Computed values

When triclinic ordered InI<sub>0.5</sub>Br<sub>0.5</sub> [P-1] is calculated with r²SCAN+D3(BJ) (remark: doubtful: it relaxed to a cell whose proportions differ from the given one's by over 8%), the VRH shear modulus G is 6.96 GPa, the VRH-averaged elastic modulus E is 17.94 GPa and the Poisson's ratio ν<sub>H</sub> in the Hill approximation is 0.289.